Computed values

Within r2SCAN, the (0001) surface of LaLuO3 in R-3 is found to have a surface energy per unit area of 0.88 J m⁻².